Computed values

Within r2SCAN meta-GGA, trigonal Zn2ThBaSi2 in P-3m1 is found to have a magnetization M of 0.00 μB/atom.

The (110) surface of Rh2InAl in Fm-3m was studied in r2SCAN meta-GGA (remark: on (110), next to Rh), where its ΔE‡_diss(H2*, r²SCAN) equals 0.00 eV, its DFT-r2SCAN transition-state energy for bond cleavage in H2 equals -0.59 eV and its E_ads(dissociated H2, adjacent fragments, r2SCAN) equals -0.76 eV.

Within r2SCAN meta-GGA, monoclinic ZrAlCuSiN4 in Pc is found to have a theoretical density of 4.85 g/cc, a decomposition energy (negative if stable) of 142 meV per atom and a crystal binding energy relative to isolated atoms of 5.79 eV/atom.

monoclinic Ca2Ge3O8 in C2/m was studied in HSEsol, where its calculated bandgap equals 5.19 eV.

Within DFT-LDA, monoclinic HgPd5 in C2/m is found to have an elastic shear modulus of 51 GPa and a modulus of elasticity in tension of 141 GPa.

Within r2SCAN meta-GGA, a (111) slab of triclinic Nb38TaO40 in P1 is found to have a surface energy σ of 1.97 J/m2.

Within r²SCAN+rVV10, a neutral S vacancy in Sr4Be2Sb2S3 in P-3m1 (S-rich) is found to have an energy of formation of 5.40 eV.

Within r²SCAN+rVV10, orthorhombic Cd10Ag2Ca in Fmmm is found to have a cell volume per atom of 21.3 A^3/atom.